Computed values

monoclinic HfO2 (P21/c), Er on Hf's site, charge -1, no free-carrier scattering, averaged over directions by r2SCAN + T-matrix and Boltzmann transport (remark: this method missed its lab check on dopants that give free carriers; the defect's scattering is probably a little low; the host's anharmonic force constants fit less well than usual) → lattice heat conductivity for 1 × 10¹⁷ defects per cubic centimetre at 300 K 13.0 W/m·K, κ_lat(300 K) at a defect concentration of 1×10¹⁸ cm⁻³ 13.0 W/m·K, κph (T = 300 K, n_def = 1 × 10¹⁹ cm⁻³) 13.0 W/m·K, kph (300 K, defect conc. 1e20 cm⁻³) 12.6 W/m·K, κph (T = 300 K, n_def = 1 × 10²¹ cm⁻³) 10.3 W/m·K
m-ZrO₂, interstitial Zr (Zrᵢ), spin magnetic moments of 0 and 1 μB in charge states 0 and -1, respectively, metastable in charge state 0 by r²SCAN (remark: one vibration describes it poorly; such values missed their lab check) → Huang–Rhys factor on the q = 0 potential energy surface, starting from the q = -1 structure 32, effective vibrational quantum ħΩ at charge 0 along the generalized coordinate Q between charge states 0 and -1 14 meV, effective vibrational quantum ħΩ at charge -1 along the generalized coordinate Q between charge states 0 and -1 19 meV
AlN, Y–Be defect pair (YAl–BeAl), charge -1, atom: Y with 5 N at 2.13 to 2.75 Å, part of the defect by r2SCAN ΔSCF (remark: such values missed their lab check, which had only other elements) → Y 3d BE shift referenced to the yttrium-on-aluminum defect with charge 0 -0.61 eV, initial-state term of ΔEB(Y 3d) (reference: Y on the Al site, defect charge 0) -0.61 eV, final-state contribution to the Y 3d core-level shift relative to Y on the Al site in charge state 0 0.00 eV
P-4m2 InAlP₂ doped with 3.4×10^20 cm^-3 C on P sites (1.56% substitution), ordered alloy, periodically repeated neutral dopants, lattice constants fixed at the undoped r2SCAN values, no SOC by LAK on r2SCAN geometries (remark: not checked against measurements) → E_VBM − EF of the pure host at equal hole concentration with a homogeneous compensating background charge 0.141 eV